Computed values

r2SCAN meta-GGA run on BaSrZnF6 in P-31c finished: electrons per atom (filled shells, Ba 5p) = 5.9, band centre from the valence band top (filled shells, Ba 5p) = -9.25 eV, electrons per atom (filled shells, Zn 3d) = 10, band centre from the valence band top (filled shells, Zn 3d) = -2.50 eV, electrons per atom (filled shells, F 2p) = 5.8, band centre from the valence band top (filled shells, F 2p) = -1.81 eV
r2SCAN+U run on TiTaV2O6 in P1 finished: electrons per atom (filled shells, Ti 3d) = 2.2, band centre from the valence band top (filled shells, Ti 3d) = -3.36 eV, electrons per atom (filled shells, Ta 5d) = 2.4, band centre from the valence band top (filled shells, Ta 5d) = -6.65 eV, electrons per atom (filled shells, V 3d) = 3.4, band centre from the valence band top (filled shells, V 3d) = -1.49 eV
r2SCAN meta-GGA run on BaAg4In6 in P-6m2, hexagonal finished: electrons per atom (filled shells, Ba 5p) = 6.0, band centre from the Fermi level (filled shells, Ba 5p) = -14.19 eV, electrons per atom (filled shells, Ag 4d) = 9.8, band centre from the Fermi level (filled shells, Ag 4d) = -5.40 eV, electrons per atom (filled shells, In 5s) = 1.3, band centre from the Fermi level (filled shells, In 5s) = -5.39 eV
r2SCAN meta-GGA run on Nb2AlB6 in P6/mmm, hexagonal finished: electrons per atom (filled shells, Nb 4d) = 4.1, band centre from the Fermi level (filled shells, Nb 4d) = -4.19 eV, electrons per atom (filled shells, Al 3p) = 1.4, band centre from the Fermi level (filled shells, Al 3p) = -8.79 eV, electrons per atom (filled shells, B 2p) = 2.6, band centre from the Fermi level (filled shells, B 2p) = -5.96 eV
r2SCAN meta-GGA run on vlasovite (Na2ZrSi4O11) in C2/c, monoclinic finished: electrons per atom (filled shells, Zr 4d) = 1.7, band centre from the valence band top (filled shells, Zr 4d) = -3.18 eV, electrons per atom (filled shells, Si 3p) = 0.9, band centre from the valence band top (filled shells, Si 3p) = -4.53 eV, electrons per atom (filled shells, O 2p) = 5.2, band centre from the valence band top (filled shells, O 2p) = -2.61 eV
r2SCAN meta-GGA run on TiTa3B8 in P6/mmm finished: electrons per atom (filled shells, Ti 3d) = 2.9, band centre from the Fermi level (filled shells, Ti 3d) = -3.68 eV, electrons per atom (filled shells, Ta 5d) = 4.0, band centre from the Fermi level (filled shells, Ta 5d) = -5.05 eV, electrons per atom (filled shells, B 2p) = 2.5, band centre from the Fermi level (filled shells, B 2p) = -6.57 eV
r2SCAN meta-GGA run on LuAM (LuAM) finished: electrons per atom (filled shells, Lu 5d) = 1.2, band centre from the valence band top (filled shells, Lu 5d) = -2.48 eV, electrons per atom (filled shells, Lu 4f) = 14, band centre from the valence band top (filled shells, Lu 4f) = -1.52 eV, electrons per atom (filled shells, Al 3p) = 0.7, band centre from the valence band top (filled shells, Al 3p) = -3.13 eV
r2SCAN+rVV10 run on Ag3TeSe3Cl in R3m finished: electrons per atom (filled shells, Ag 4d) = 9.8, band centre from the valence band top (filled shells, Ag 4d) = -3.38 eV, electrons per atom (filled shells, Te 5s) = 1.8, band centre from the valence band top (filled shells, Te 5s) = -12.40 eV, electrons per atom (filled shells, Te 5p) = 3.4, electrons per atom (filled shells, Se 4p) = 4.6